First-principles data

Within r2SCAN+rVV10, orthorhombic AgTe2Se3 (Immm) is found to have a reflectance dip wavelength of 690 nm and a R at the reflectance dip of 70 %.
Sr2ScIr4Ge3 (P-4m2) was studied in r2SCAN, where its reflectance dip wavelength equals 530 nm and its R at the reflectance dip equals 41 %.
tetragonal LaRh2GeSb (P4/nmm) was studied in r2SCAN, where its reflectance dip wavelength equals 540 nm and its R at the reflectance dip equals 40 %.
Within r2SCAN+rVV10, orthorhombic RbSnGeTe3 (Cmcm) is found to have a reflectance dip wavelength of 720 nm and a R at the reflectance dip of 32 %.
Within r2SCAN, tetragonal Zr3Tc2Au (P4/mmm) is found to have a reflectance dip wavelength of 590 nm and a R at the reflectance dip of 50 %.
tetragonal Ga3Sn5 (P4/mmm) was studied in r2SCAN, where its reflectance dip wavelength equals 510 nm and its R at the reflectance dip equals 83 %.
rhombohedral Sc3ZrRu4 (R-3m) was studied in r2SCAN, where its reflectance dip wavelength equals 720 nm and its R at the reflectance dip equals 35 %.
tetragonal MgZr5Ru4 (P4/mmm) was studied in r2SCAN, where its reflectance dip wavelength equals 400 nm and its R at the reflectance dip equals 46 %.
tetragonal Sr2Nb5O9 (P4/mmm) was studied in r2SCAN, where its reflectance dip wavelength equals 430 nm and its R at the reflectance dip equals 23 %.
Sr3AuIn3Ge2 (P-62m) was studied in r2SCAN, where its reflectance dip wavelength equals 420 nm and its R at the reflectance dip equals 54 %.
Within r2SCAN, tetragonal Mg3Ag4Ge (I4/mmm) is found to have a reflectance dip wavelength of 580 nm and a R at the reflectance dip of 65 %.
Within r2SCAN, orthorhombic ordered Zr0.5Ti0.5Pd2 (Cmcm) is found to have a reflectance dip wavelength of 560 nm and a R at the reflectance dip of 49 %.
Ti2CrNi (P4/mmm) was studied in r2SCAN, where its reflectance dip wavelength equals 580 nm and its R at the reflectance dip equals 48 %.
Within r2SCAN, tetragonal La2CoInSn (P4/mmm) is found to have a reflectance dip wavelength of 650 nm and a R at the reflectance dip of 49 %.
tetragonal Ba2MgPd4Ge3 (P-4m2) was studied in r2SCAN, where its reflectance dip wavelength equals 440 nm and its R at the reflectance dip equals 33 %.
Within r2SCAN, tetragonal CrMnFe (I4mm) is found to have a reflectance dip wavelength of 520 nm and a R at the reflectance dip of 52 %.